Relaxed structures from a DFT study of Si on Hf's site near the interface of amorphous HfO2 on amorphous InGaZn4O7

They can include metastable forms and reference structures, such as a clean host or a free molecule. Learned potentials proposed many of the starting structures, and made any amorphous part.

A periodic cell (Ga22Hf79In22O314SiZn88), relaxed in HSE06:
526
Lattice="11 11 0 -11 11 0 0 0 26.5684" pbc="T T T"
O 4.386 8.611 0.104
O -6.661 8.615 0.18
O -0.104 18.115 0.532
O 2.944 6.49 0.634
O -0.056 7.117 0.569
O 2.896 17.486 0.686
In 1.501 2.501 0.847
O -4.255 8.962 0.918
O 6.766 8.969 0.892
O -1.301 9.497 0.866
In 1.493 13.486 0.851
O -1.291 20.511 0.861
Zn 0.162 10.772 1.042
Zn 0.18 21.78 1.04
Zn -3.671 7.098 1.119
Zn -3.67 18.102 1.074
O -4.851 5.541 1.333
O -4.84 16.547 1.312
O 1.33 4.469 1.447
Zn 2.852 8.372 1.403
Zn -5.08 12.764 1.402
Zn 5.89 12.776 1.403
Zn -8.181 8.37 1.491
O 1.848 9.954 1.546
In 7.977 10.506 1.55
O 5.144 10.964 1.502
O 1.266 15.444 1.475
In -3.031 10.494 1.57
O -5.867 10.963 1.56
O -9.195 9.942 1.675
Zn 4.413 6.039 1.942
O -0.109 1.589 2.01
O -0.104 12.558 2.021
Zn 4.406 17.046 1.973
Zn -0.834 7.929 2.19
Zn -7.694 11.045 2.22
Zn 3.319 11.048 2.189
Zn -0.827 18.946 2.164
O -3.154 12.401 2.326
O 7.837 12.419 2.277
Zn -5.474 9.129 2.517
Zn 5.532 9.158 2.479
O -8.358 12.866 2.473
O 2.651 12.862 2.477
O -5.542 14.189 2.61
O 5.449 14.184 2.623
O -2.068 15.102 2.636
Ga -1.682 2.353 2.746
O -2.093 4.114 2.689
Zn -4.072 4.366 2.707
Ga -1.666 13.341 2.747
Zn -4.048 15.359 2.655
O -2.559 18.221 2.749
O -2.563 7.228 2.785
O 4.23 7.815 2.85
O -6.779 7.799 2.909
Zn 1.5 5.157 3.196
Zn 1.5 16.156 3.208
O 3.483 5.41 3.592
O -3.948 9.924 3.571
O 7.051 9.944 3.567
O 3.475 16.399 3.616
O 0.137 17.499 3.644
Zn 0.999 1.836 3.721
O 0.139 6.474 3.679
Zn 1.016 12.837 3.724
In -7.23 14.199 3.718
In 3.769 14.198 3.737
O -0.707 9.145 3.902
O -0.748 20.156 3.925
O 4.009 10.575 4.04
In -1.939 5.694 4.124
O -7.007 10.571 4.067
In -1.906 16.671 4.074
Zn 8.207 8.611 4.346
O 1.759 3.516 4.429
Zn -2.767 8.673 4.446
Zn -5.193 11.192 4.403
Zn 5.805 11.23 4.407
O 1.762 14.513 4.433
O -1.031 1.868 4.489
O -0.997 12.871 4.486
O -3.886 4.867 4.638
Ga 3.644 7.052 4.561
O 2.215 8.349 4.605
O -3.848 15.847 4.58
Ga 3.629 18.018 4.628
O 2.194 19.325 4.621
Zn -0.817 10.93 4.676
Zn 10.126 10.931 4.722
Ga 0.431 7.931 4.771
Ga 0.405 18.94 4.767
O -5.961 13.041 5.031
O -9.722 11.288 5.111
O 1.299 11.284 5.107
O 5.033 13.069 5.068
Ga -8.271 10.006 5.191
Ga 2.765 10.022 5.201
Zn -4.596 14.328 5.416
Zn 6.386 14.358 5.509
O -2.674 18.166 5.625
O -2.691 7.179 5.672
O -5.942 7.358 5.732
O 5.086 7.375 5.657
O -0.906 15.929 5.823
Zn 1.059 4.667 5.89
O -0.94 4.94 5.868
Zn 1.088 15.644 5.91
O -2.083 10.407 6.039
Zn -4.43 17.127 6.001
Zn -1.423 3.04 6.091
Zn -4.448 6.135 6.096
Zn -1.394 14.038 6.077
O 2.39 6.081 6.221
O 8.934 10.453 6.162
O 2.403 17.054 6.26
O -4.944 10.8 6.41
O 6.035 10.858 6.401
O 0.11 7.935 6.575
O 0.102 18.922 6.579
Ga 1.207 1.32 6.665
Zn 5.412 8.975 6.699
Zn -6.296 12.24 6.748
Ga 1.221 12.299 6.677
O -3.197 13.402 6.7
Zn -5.679 8.945 6.822
Zn 4.694 12.323 6.808
O 7.787 13.418 6.775
O -5.579 15.511 6.815
O 0.474 2.961 6.914
O -7.718 9.482 6.911
O 3.335 9.468 6.912
Ga -3.274 11.492 6.937
O 0.495 13.948 6.927
O 5.385 15.478 6.919
Ga 7.699 11.511 6.985
In -1.508 6.542 7.32
Zn -0.845 9.572 7.315
In -1.475 17.529 7.266
Zn 3.76 5.29 7.355
O -8.117 12.103 7.419
O 2.885 12.076 7.424
Zn -0.803 20.551 7.367
Zn 2.037 7.669 7.504
Zn 3.741 16.291 7.486
Zn 2.027 18.643 7.558
O 0.168 0.26 7.755
O 0.199 11.212 7.756
O -3.274 16.476 7.905
O -3.351 5.527 7.989
O 6.407 8.325 8.296
In -4.365 14.635 8.333
O -4.718 8.323 8.423
O -5.671 12.987 8.432
Ga -8.341 10.434 8.499
Ga 2.724 10.424 8.533
In 6.606 14.656 8.456
O 5.246 13.021 8.564
Zn 0.69 3.879 8.688
O -0.256 5.577 8.741
O -1.628 8.363 8.682
O -2.952 11.223 8.703
Zn 0.687 14.848 8.719
O -0.272 16.544 8.703
O 2.667 4.118 8.759
O 3.574 6.868 8.75
O 7.686 11.253 8.8
O 3.519 17.857 8.789
O -1.607 19.378 8.756
O 1.569 9.009 8.91
O 1.477 20.056 8.886
O 2.644 15.112 8.957
Zn -7.65 13.341 9.127
Zn 3.356 13.325 9.304
Zn 4.694 8.326 9.351
Ga 0.249 0.931 9.475
Ga 0.368 11.862 9.484
In -4.155 17.439 9.48
In -4.24 6.488 9.605
Zn 5.785 11.522 9.64
Zn -6.431 8.293 9.687
In -3.343 9.373 9.742
O -6.839 10.213 9.654
O 4.272 10.198 9.657
O -0.236 2.622 9.844
In 7.731 9.35 9.828
Zn -5.447 11.686 9.827
O -8.944 11.795 9.847
O -0.223 13.53 9.817
O 2.166 11.743 9.882
O -5.56 15.905 9.933
O 5.394 15.921 10.077
In -0.114 8.825 10.164
In 3.391 5.465 10.287
Zn -2.709 12.389 10.272
O -3.575 14.153 10.313
In -0.1 19.943 10.269
O 10.097 10.883 10.395
O 7.381 14.098 10.42
In 3.342 16.535 10.441
Ga -0.672 16.913 10.428
Ga -0.665 5.878 10.478
O -0.602 10.775 10.514
Zn 8.237 12.319 10.542
O -2.526 6.085 10.828
O 6.182 7.94 10.755
O -2.52 17.125 10.841
O -4.792 8.023 10.942
O -6.766 13.003 10.906
O -4.084 11.012 10.989
O 0.513 7.137 11.127
O 0.518 18.143 11.057
O 6.881 10.951 11.178
O 4.107 13.081 11.174
Zn -5.358 14.381 11.296
O -2.094 8.871 11.413
Zn 5.605 14.38 11.417
In -7.723 10.976 11.535
O -2.04 19.867 11.526
Zn -2.562 4.272 11.633
O -7.268 7.321 11.61
Zn -2.52 15.274 11.564
In 3.556 10.922 11.672
O -0.493 15.551 11.679
Zn -0.185 2.659 11.799
O -0.526 4.574 11.773
Zn -0.204 13.611 11.773
O 2.479 4.486 11.868
O 3.775 6.888 11.954
O -9.475 9.918 11.98
O 1.853 9.821 12.139
O -1.916 12.597 12.115
Zn 2.022 19.061 12.089
Zn 2.115 7.93 12.181
Zn -1.622 10.61 12.163
O 2.459 15.701 12.158
Zn 9.479 10.595 12.303
O 9.16 12.578 12.328
Zn -8.174 13.671 12.348
Zn -2.792 7.383 12.431
Ga 5.293 7.877 12.365
Zn 2.744 13.682 12.445
Zn -2.64 18.334 12.536
Ga -5.84 8.02 12.609
O -6.286 9.847 12.639
O 4.817 9.559 12.738
Zn -4.578 10.787 12.847
Zn 0.684 16.484 13.017
O 1.069 1.999 13.074
Zn 6.361 10.742 13.108
O 1.009 12.838 13.062
O -5.826 15.039 13.069
Zn 0.241 5.631 13.238
O 5.23 15.043 13.227
Zn 3.561 5.255 13.304
O -4.477 7.042 13.442
O -7.361 12.123 13.368
O -2.817 4.077 13.514
O 6.508 7.093 13.508
Zn 0.968 10.864 13.497
O -4.522 12.641 13.54
O -2.804 15.09 13.469
O 3.913 11.798 13.606
Ga -2.794 13.258 13.645
O 1.475 18.2 13.707
O -1.515 6.644 13.771
O 1.375 7.252 13.815
O -0.805 9.979 13.81
Zn -9.902 10.98 13.773
Zn 3.545 15.958 13.826
O -1.367 17.654 13.843
O 6.632 12.595 13.864
Ga 8.343 13.296 13.873
Zn -4.383 5.109 14.037
O -0.703 21.037 13.96
Zn -4.495 16.04 14.066
Zn -0.382 8.151 14.207
O -3.843 9.639 14.266
Zn -0.232 19.143 14.338
O 7.391 9.633 14.377
O 3.029 14.098 14.387
O -6.457 8.202 14.631
Zn -6.862 10.317 14.622
Hf -6.153 13.272 14.572
O 0.161 15.295 14.586
O 3.044 3.318 14.722
Hf 4.911 13.298 14.714
O -0.078 4.41 14.824
O -8.743 9.84 14.917
O -1.92 12.352 14.914
Hf 1.14 2.8 15.059
O 3.301 5.878 15.064
Zn 3.676 10.529 15.126
Hf 1.139 13.642 15.099
O -1.6 1.628 15.228
Hf -2.27 10.338 15.339
O 1.655 11.091 15.348
Hf -1.554 16.233 15.333
Hf 2.6 18.771 15.363
Hf -4.467 7.897 15.531
Hf 6.908 7.902 15.549
Hf 8.933 10.424 15.512
O 3.09 16.804 15.489
O -3.506 16.909 15.547
Hf -1.581 5.613 15.619
O -3.666 6.003 15.667
O -9.976 11.967 15.678
Hf 2.172 7.445 15.788
O 3.755 8.698 15.773
O -5.63 14.876 15.831
O 0.057 7.155 15.944
O -6.133 11.748 15.914
O 5.176 14.889 16.035
O -2.448 8.389 16.08
O 0.694 18.935 16.103
O -2.268 19.36 16.139
O 4.796 11.898 16.171
O -2.672 14.773 16.171
O -2.669 3.977 16.333
O -0.582 10.147 16.536
O -0.117 13.06 16.458
Hf 3.517 4.63 16.633
O 7.673 11.542 16.64
O -3.347 11.403 16.681
Si 1.02 10.505 16.789
O 2.073 14.265 16.817
O -0.609 21.043 16.813
O 1.824 3.492 16.902
O 5.686 6.67 16.867
O -5.631 6.61 17.02
O -5.136 9.154 16.986
O 6.126 9.191 16.962
Hf -9.575 10.366 16.952
O -8.034 8.823 17.113
O 1.498 8.965 17.064
Hf -2.098 13.056 17.091
O -1.121 17.023 17.088
Hf -2.191 2.242 17.233
Hf 3.418 15.723 17.211
Hf -4.268 15.726 17.325
Hf -4.402 4.773 17.402
O 3.01 6.552 17.469
O -1.476 6.175 17.561
Hf -0.815 8.14 17.581
Hf -0.66 18.967 17.599
Hf -5.121 11.117 17.692
Hf 5.917 11.158 17.676
Hf 4.614 8.025 17.814
O 1.54 11.534 17.898
O -0.77 3.622 18.18
Hf -6.536 7.991 18.176
O -9.072 11.838 18.159
O 7.226 13.842 18.307
O -3.68 13.907 18.279
O -0.76 14.618 18.285
O -6.212 15.389 18.26
O -0.897 1.126 18.376
Hf 0.786 13.333 18.398
O 2.973 17.319 18.402
O -1.104 12.095 18.55
O 4.884 15.265 18.536
Hf 0.885 2.464 18.598
O 4.531 9.949 18.696
O -3.317 16.895 18.729
O 0.698 20.238 18.678
O -2.488 8.643 18.839
O -6.354 9.984 18.938
O -2.117 19.683 18.94
O -3.568 5.801 18.972
O -0.164 9.482 18.967
O 7.374 11.212 19.127
O -5.949 12.617 19.137
O -3.704 11.238 19.161
O 5.067 12.513 19.214
O 2.258 14.862 19.204
O 0.163 17.701 19.228
O 0.399 6.965 19.33
Hf -1.453 16.171 19.262
O 2.179 3.96 19.392
Hf -1.65 5.152 19.354
Hf 9.273 10.672 19.59
O 5.537 7.508 19.652
Hf -1.795 10.59 19.695
O -5.494 7.518 19.874
Hf -6.834 14.397 19.962
Hf 4.094 14.249 20.114
Hf 1.772 16.704 20.124
Hf 7.615 7.705 20.203
Hf -3.462 7.708 20.281
Hf 7.083 12.985 20.327
Hf -3.819 13.066 20.282
O -2.505 3.642 20.449
Hf 1.61 5.672 20.359
Hf 0.976 8.825 20.421
Hf 4.271 10.933 20.443
O 2.311 10.35 20.497
Hf -6.669 11.133 20.522
O 0.603 13.006 20.491
O -2.423 14.692 20.5
O 0.488 2.153 20.576
Hf 1.153 19.983 20.567
O 2.627 7.52 20.689
O -8.627 10.547 20.662
O 2.661 18.608 20.744
O -0.105 15.719 20.824
O -0.237 4.788 20.873
O 8.865 12.155 20.889
O -2.086 6.502 20.997
O -2.131 12.153 20.974
O -5.154 14.507 21.044
O -2.099 17.458 20.969
O -0.227 21.425 21.04
O 3.291 12.633 21.132
O -7.695 12.88 21.074
O 3.544 5.091 21.23
O -0.169 10.391 21.226
O 5.801 14.4 21.156
O 3.485 15.975 21.221
O -2.718 9.513 21.336
O 8.26 9.536 21.267
O 6.031 11.531 21.44
O -4.945 11.639 21.482
Hf 4.612 7.316 21.553
Hf -0.989 13.736 21.556
Hf -1.159 2.775 21.672
Hf -6.385 7.466 21.721
O 4.67 9.402 21.734
Hf 1.521 11.739 21.836
O -6.372 9.535 21.866
Hf -9.426 12.005 21.864
O -0.045 7.968 22.094
O 6.64 7.956 22.06
O -0.099 18.989 22.058
O -4.392 8.059 22.21
O 1.334 5.866 22.43
O 1.349 16.942 22.353
Hf -0.863 16.894 22.487
O -5.301 5.92 22.645
O 5.69 5.887 22.62
Hf -0.931 5.996 22.627
Hf 6.534 10.007 22.628
Hf -4.546 10.124 22.744
O 7.801 13.56 22.719
Hf 9.823 9.847 22.829
O -3.294 13.494 22.765
O 1.692 3.172 22.943
O -9.452 9.68 22.937
Hf -1.226 9.833 22.886
O -0.186 1.216 23
O 1.706 9.705 23.001
O -0.188 12.216 22.975
O 1.675 14.257 22.962
Hf -4.503 15.069 22.969
Hf 6.453 15.09 22.994
Hf 2.932 4.618 23.164
O -0.776 14.931 23.222
Hf 2.875 15.688 23.169
O -0.769 3.982 23.29
O 3.571 7.297 23.334
Hf 1.562 7.717 23.449
O -2.798 16.476 23.433
O 3.515 18.301 23.407
O -2.825 5.476 23.482
O 8.21 10.876 23.533
Hf 1.464 18.691 23.481
O -6.409 14.46 23.644
O -2.127 8.111 23.736
O -2.808 10.818 23.655
O -8.508 11.931 23.709
O 4.554 14.514 23.664
O -2.224 19.261 23.746
O 2.339 12.006 23.778
Hf 7.041 7.081 24.029
Hf -3.98 7.106 24.101
O -5.34 11.58 24.274
O 5.672 11.639 24.259
O 6 8.909 24.437
O -0.026 6.716 24.533
O -5.004 8.91 24.539
Hf 0.475 13.486 24.504
O -0.114 17.725 24.478
Hf 0.422 2.53 24.55
Hf 7.686 12.487 24.639
O -0.248 9.645 24.719
Hf -3.287 12.527 24.675
O -0.268 20.667 24.704
O 2.475 5.649 24.86
Hf -9.2 10.446 24.902
Hf -6.964 12.863 24.882
Hf 4.011 12.888 24.858
Zn -1.925 15.145 24.917
O 2.381 16.712 24.884
Zn -1.967 4.133 24.975
Hf 1.821 10.433 24.968
O -3.861 14.591 25.013
O 7.096 14.565 24.994
O -1.507 13.081 25.149
O -1.538 2.106 25.163
O 5.574 6.117 25.23
O -5.468 6.134 25.272
O 2.124 8.405 25.278
O 2.111 19.462 25.277
Hf 3.9 7.165 25.437
O 2.324 2.909 25.548
Hf -7.162 7.178 25.505
O 2.336 13.937 25.584
Hf -1.209 19.099 25.624
Hf -1.16 8.078 25.663
O -0.092 15.126 25.749
O -0.091 4.139 25.797
O -7.411 11.025 25.807
O 3.624 11.02 25.759
O -2.847 7.03 25.912
O -2.865 18.013 25.864
O 0.799 0.872 26.013
Hf 5.527 10.185 26.037
O 0.803 11.87 26.043
Hf -5.506 10.183 26.111
O 7.239 11.386 26.313
Zn -5.131 15.407 26.27
Zn 5.832 15.404 26.281
Hf 1.087 5.653 26.397
O -3.816 11.438 26.374
O -5.965 13.622 26.413
O 5.013 13.617 26.412
Hf 1.03 16.622 26.429
